## Zn3Te2Se (Cc), neodymium substitutional on zinc, on the 4a site, fractional coordinates 0, 0.08, 0
r2SCAN+rVV10 with HSE06 band edges results
remark: further charges may be stable; 4f levels left out
(−1/+1) CTL above the VBM: 2.18 eV
(−1/+1) CTL below the CBM: 0.05 eV

## Nb3Te4(11-20) surface (P6_3/m), top layer Te, then Nb (out of NbTe2), NbTe (out of NbTe2) and Te
r2SCAN+rVV10 results
workfunction: 4.2 eV

## rhombohedral LAO, hafnium substitutional on aluminum complexed with an oxygen monovacancy
r²SCAN results
(+2/+3) CTL above the VBM: 2.09 eV
(+1/+2) CTL above the VBM: 2.75 eV
(0/+1) CTL above the VBM: 4.15 eV
(−1/0) CTL above the VBM: 4.30 eV

## 3C-silicon carbide, migration of the Ga_Si–V_Si pair, -2 charge state, unpaired electrons: 3
HSE results
remark: The lowest form has the vacancy as far from the guest as the definition allows, so they may repel, and be kept together only by the definition; If the spin changes on the way, to 1 unpaired electrons, the barrier in r2SCAN could be as low as 3.69 eV; If the spin changes on the way, to 1 unpaired electrons, the barrier in HSE06 could be as low as 3.60 eV; this method missed its lab check
migration energy E_m for 3D transport: 3.88 eV

## In4As3P (Pmm2), (001) surface, ending in half a plane of In over 2 As, from the bulk band edges
HSE results
E_vac − E_VBM: 4.9 eV

## L21 ScPt2Sn(110) surface, top layer ScPt2Sn, then ScPt2Sn
r²SCAN results
outward shift δz of outer Sc atoms with respect to mid-slab: -0.02 Å
outward shift δz of outer Pt atoms with respect to mid-slab: -0.19 Å
outward shift δz of outer Sn atoms with respect to mid-slab: 0.12 Å

## LiTaF6 (lithium hexafluorotantalate) (R-3), lithium self-interstitial, optimal growth conditions for forming the defect
r2SCAN with HSE06 band edges results
remark: further charges may be stable
energy of formation for net charge +1 with the electron chemical potential at the VBM: -6.21 eV
energy of formation for net charge 0 with the electron chemical potential at the VBM: 1.34 eV

## γ-Ge3N4 (Fd-3m), (111) surface, ending in Ge over Ge and 4 N and, on the other side, ending in Ge over 4 N
r²SCAN results
average surface energy: 2.66 J/m²
tensile surface stress averaged over both faces and all in-plane directions: -1.6 N/m

## forsterite (magnesium orthosilicate), silicon on the magnesium site, Wyckoff site 4c, atomic coordinates 0.22, 0.25, 0.49
HSE results
remark: further charges may be stable
(0/+2) CTL above the VBM: 4.90 eV
(0/+2) CTL below the CBM: 1.79 eV

## CuC3NH4I (P-1), iodine monovacancy
r2SCAN+rVV10 with HSE06 band edges results
remark: further charges may be stable
(−1/+1) CTL above the VBM: 1.65 eV
(−1/+1) CTL below the CBM: 0.38 eV

## Ca2P2S6 (P2_1/c), fluorine substitutional on sulfur, on the 4e position, fractional coordinates 0.08, 0.19, 0.93
r2SCAN with HSE06 band edges results
remark: further charges may be stable
(−1/+1) CTL above the VBM: 1.90 eV
(−1/+1) CTL below the CBM: 2.33 eV

## SrCaTi2O6(010) surface (Pmc2_1), top layer 2 O, then O
r²SCAN results
directionally averaged tensile surface stress: 1.0 N/m

## KIrF6 (potassium hexafluoroiridate(V)) (R-3), (02-21) surface, top layer F, then a half-occupied layer of K and F
r²SCAN results
energy of occupied surface states above the valence band maximum: 0.33 eV
directionally averaged tensile surface stress: 0.1 N/m

## Mg3HgS4 (P-43m), sulfur monovacancy
DD-RSH-CAM results
remark: further charges may be stable
(0/+2) CTL above the VBM: 2.23 eV
(0/+2) CTL below the CBM: 1.58 eV

## CaH2P2O7 (calcium dihydrogen diphosphate) (C2/c), yttrium substitutional on calcium
r2SCAN with HSE06 band edges results
remark: further charges may be stable
(−1/+1) CTL above the VBM: 5.43 eV
(−1/+1) CTL below the CBM: 2.27 eV

## Y3GaS6 (Cmc2_1), sulfur on the gallium site, optimal growth conditions for forming the defect
r2SCAN with HSE06 band edges results
defect formation energy at mid-gap: 1.33 eV